M05 predicts that Sr5Se2S2Te in No. 71 has a calculated lowest direct bandgap of 4.199 eV.
DFT (PBEsol) gives MoAu2 in No. 71 (remark: without LO-TO splitting) an ω_max(Γ) of 169 1/cm.
DD-r2SCANH predicts that Na2ZnSnCl6 in R3 (on the lattice of Na2CdSnCl6) has a calculated band gap of 4.7 eV.
DFT (r2SCAN) gives Li3UO4 in No. 13 a maximum local spin moment of 1.100 Bohr magnetons.